DFT results

compound, symmetry, experiment, theory, remark, result
Mn2Pd9Bi, P4/mmm, -, r2SCAN, -, compression modulus 154 GPa
Co5Ga4Ge, P4/mmm, -, "r²SCAN+DMFT at 600 K with a fixed double counting, paramagnetic", -, energy gap from paramagnetic DMFT 0.0 eV; largest equal-time local moment ⟨m_z²⟩^(1/2) from dynamical mean-field theory (DMFT) 1.38 μ_B; largest screened local moment along one axis from paramagnetic DMFT 0.31 μ_B
hexagonal cesium magnesium iodide, No. 194, "band gap 4.8 eV (CsNiCl3 type, approximate value)", HSE06, -, calculated E_g 4.0 eV
monoclinic PrKSiS₄, No. 4, -, derived from G0W0 from HSE06, 4f levels left out, G0W0 correction to the HSE06 band gap 1.12 eV